crystal; space group; functional; result
tetragonal AlFeGe; I4mm; DFT-r2SCAN; "principal plasma energy ratio ħω_p,mid/ħω_p,max 1; solar absorptance αs (flat surface) 51 %; T_vis (daylight, 200 nm thick film) 0.00 %; plasmonic FOM (−Re ε/Im ε) at 555 nm 0.00; R at 555 nm 51 %; polarization contrast in reflectance at 555 nm 2 points"
monoclinic Zr2CN; C2/m; DFT-r2SCAN; "principal plasma energy ratio ħω_p,mid/ħω_p,max 0.98; solar absorptance αs (flat surface) 42 %; T_vis (daylight, 10 nm thick film) 69 %; plasmonic FOM (−Re ε/Im ε) at 633 nm 0.32; R at 633 nm 35 %; polarization contrast in reflectance at 633 nm 7 points"
orthorhombic Pd4Mg4LiGeSb3; Pmm2; r2SCAN+rVV10; "principal plasma energy ratio ħω_p,mid/ħω_p,max 0.58; solar absorptance αs (flat surface) 51 %; T_vis (daylight, 10 nm thick film) 41 %; plasmonic FOM (−Re ε/Im ε) at 633 nm 0.00; R at 633 nm 36 %; polarization contrast in reflectance at 633 nm 4 points"
Pd2PtCdIn2; Pmc21; DFT-r2SCAN; "principal plasma energy ratio ħω_p,mid/ħω_p,max 0.97; solar absorptance αs (flat surface) 28 %; T_vis (daylight, 10 nm thick film) 54 %; plasmonic FOM (−Re ε/Im ε) at 800 nm 4.97; R at 800 nm 92 %; polarization contrast in reflectance at 800 nm 1 points"